{"formula": "ε-Cd(IO₃)₂", "xc": "r²SCAN", "formation energy [eV/atom]": -0.6}